Simulation summary

At the AM05 level, KUCuS3 [Cmcm] (+1.5% uniaxial strain along [001], other dimensions held) shows a net moment of 0.33 μB/atom.